First-principles data

orthorhombic copper germanium sulfide(1 0 0) surface (Imm2), 9.4 Å thick film
functional: DFT-r2SCAN
electron affinity: 4.9 eV